Calculations on the reaction Mo(PhEt)2 → C16H19Mo* + H* (by C-H scission; Mo(PhEt)2 = bis(ethylbenzene)molybdenum) at a full inhibitor layer of 3-hexyne (bound by hexyne → C6H9* + ½ H2; 3.4 per nm²), less one molecule per cell, on W(110) (clean surface) (slab cell with a surface area of 1.48 nm²) with r2SCAN+rVV10 yield a reacting C···H separation at the transition state of 1.50 Å, a reacting H···W separation at the transition state of 1.95 Å and a reacting C···W separation at the transition state of 2.52 Å.
With r2SCAN+rVV10, we obtain for the reaction HfCpCl3 → C5H4Cl3Hf* + H* (by C-H scission; HfCpCl3 = trichloro(cyclopentadienyl)hafnium) at a full inhibitor layer of butanethiol (bound by BuSH → C4H9S* + ½ H2; 5.7 per nm²), less one molecule per cell, on Ru(0001) (clean surface) (slab cell with a surface area of 1.57 nm²) (remark: an unconfirmed saddle) a reacting C···H separation at the transition state of 1.55 Å, a reacting H···Ru separation at the transition state of 1.69 Å and a reacting C···Ru separation at the transition state of 2.10 Å.
With r2SCAN+rVV10, we obtain for the reaction Hf(NMe2)4 → C8H23HfN4* + H* (by C-H scission; Hf(NMe2)4 = tetrakis(dimethylamido)hafnium) at a full inhibitor layer of pivalic acid (bound by tBuCOOH → C5H9O2* + ½ H2; 3.4 per nm²) on Cu(111) (clean surface) (slab cell with a surface area of 1.48 nm²) (remark: the inhibitors move aside, over an unknown barrier) a reacting C···H separation at the transition state of 1.83 Å, a reacting H···Cu separation at the transition state of 1.81 Å and a reacting C···Cu separation at the transition state of 2.91 Å.
With r2SCAN+rVV10, we obtain for the reaction ZnEt2 → C4H9Zn* + H* (by C-H scission; ZnEt2 = diethylzinc) at a full inhibitor layer of (dimethylamino)trimethylsilane (bound by SiMe3(NMe2) → SiC5H14N* + ½ H2; 2.0 per nm²) on bare Mo(110) (1.54 nm² cell) (remark: an unconfirmed saddle; the inhibitors move aside, over an unknown barrier) a reacting C···H separation at the transition state of 1.56 Å, a reacting H···Mo separation at the transition state of 1.90 Å and a reacting C···Mo separation at the transition state of 2.19 Å.